Calculated properties

formula	space group	system	theory	computed band gap [eV]
Mg3HgTe4	P-43m	at 2 GPa	r²SCAN	1.65